Computed values

compound; space group; case; method; remark; result
Sr5Ti4O13 in the Ruddlesden-Popper structure; -; (001) film at 0% biaxial strain, space group Ccce; DD-PBE0 on r2SCAN+rVV10 geometries; not checked against measurements; computed band gap Eg 3.39 eV
the aqueous reaction H2O + GeHF2(SiH3) → GeHF2(OH) + SiH4; -; undissociated molecules at 1 mol/L in pure water, no explicit solvent; DLPNO-CCSD(T)/CBS//B3LYP-D4 plus ωB97M-V/SMD solvation; checked against only a few measurements; G(products) − G(reactants) at 25 °C -30.5 kJ mol⁻¹
free pair of neutral lutetium and gold atoms; -; vs. Ecm, classical scattering on the repulsive part of V(r), lowest state found; scalar-relativistic LDA; not checked against measurements; "momentum-transport cross section for collisions at 100 eV 5.30 Å²; momentum-transport cross section for collisions at 300 eV 3.56 Å²; momentum-transport cross section for collisions at 1000 eV 2.16 Å²; momentum-transport cross section for collisions at 3000 eV 1.28 Å²"
8-formula-unit anatase TiO2 cell containing 4 Al_Ti and 2 oxygen vacancies (V_O); -; lowest in energy of the arrangements tried, cell shape and volume relaxed, space group P1; r2SCAN+rVV10; "not checked against measurements; the anatase cell is probably only metastable; the anatase cell is partly reconstructed"; "Al effective coordination number 4.7; maximum aluminum offset with respect to its site in the ideal structure 0.60 Å; maximum oxygen offset with respect to its site in the ideal structure 1.20 Å"
Ca/O co-substituted B1-Al0.67Sc0.33N (Ca on 2.08% of cation sites, O on 2.08% of anion sites); -; fully relaxed Al31Sc16CaN47O supercell, one special quasi-random structure; r2SCAN+rVV10; -; "mean atomic charge of Al from Bader analysis 2.52 e; mean atomic charge of Sc from Bader analysis 1.90 e; mean atomic charge of Ca from Bader analysis 1.39 e; mean atomic charge of N from Bader analysis -2.30 e; mean atomic charge of O from Bader analysis -1.60 e"
clean W(110) surface; -; reaction HCOOH → CHO2* + H* (by C-H scission), lateral cell area: 1.13 nm²; r2SCAN+rVV10; this method missed its lab check on barriers; "energy barrier with respect to the adsorbed state 0.47 eV; ETS − E(separated reactants) -1.64 eV"
gas-phase dissociative electron attachment e⁻ + Se(OMe)2 → Se(OMe) + OCH3⁻; -; -; PBE0-D3(BJ)//ωB97X-D3(BJ); not checked against measurements; thermochemical onset at 0 K 0.90 eV
niobium disilicide; P6_222, No. 180; off-center Cl on the Nb site; RPBE; not checked against measurements; "ΔEf relative to the most stable Cl site (Nb-rich limit set by E_f = 0 for a native defect) 5.04 eV; ΔEf relative to the most stable Cl site (Si-rich limit set by E_f = 0 for a native defect) 0.00 eV; relative formation energy of Cl (most stable site = 0) at chemical potentials midway between the two limits 1.89 eV"